Crystal  Case  Functional  Remark  Result
free-standing (201) slab of antipolar orthorhombic (Pbca) Hf₀.₅Zr₀.₅O₂ with 5 cation layers  clean slab, Hf and Zr on alternating planes, indexed to a 10.0 × 5.2 × 5.1 Å bulk cell  r²SCAN+rVV10  not checked against measurements; it may have no barrier to the lower form; only metastable  d_1,2 (cation layers numbered from the higher-E_vac surface) 1.375 Å; d_2,3 (cation layers numbered from the higher-E_vac surface) 2.018 Å; d_3,4 (cation layers numbered from the higher-E_vac surface) 1.741 Å; d_4,5 (cation layers numbered from the higher-E_vac surface) 1.681 Å
vacuum-separated ZrO₂ (110) slab containing 3 cation planes and constructed from the cubic structure (space group Fm-3m)  no adsorbates, symmetry imposed  r²SCAN+rVV10  not checked against measurements; keeps its phase only while its symmetry is held  d_1,2 (cation layers numbered from the surface, mean of both surfaces) 1.633 Å
freestanding HfO₂ membrane with (011) faces and 8 cation layers, derived from the polar oIII polymorph (Pca2_1)  polar direction c, strained +1.5% along both in-plane directions, no surface passivation  r²SCAN+rVV10  not checked against measurements; it may have no barrier to the lower form; only metastable  interplanar spacing of cation planes 1 and 2, indexed from the surface the polarization points toward 1.290 Å; interplanar spacing of cation planes 2 and 3, indexed from the surface the polarization points toward 2.049 Å; interplanar spacing of cation planes 3 and 4, indexed from the surface the polarization points toward 1.646 Å; interplanar spacing of cation planes 4 and 5, indexed from the surface the polarization points toward 2.035 Å; interplanar spacing of cation planes 5 and 6, indexed from the surface the polarization points toward 1.450 Å; interplanar spacing of cation planes 6 and 7, indexed from the surface the polarization points toward 2.062 Å